Computed values

- amorphous InGaZnO4 quenched at 270 K/ps, O atom (bonded to 1 In, 1 Ga and 1 Zn at 1.83 to 2.18 Å), defect-free, quenched sample 7: r²SCAN (remark: such values missed their lab check; a learned potential made the glass) nuclear quadrupole coupling constant C_Q of ¹⁷O -3.67 MHz, asymmetry parameter η of the electric field gradient tensor 0.85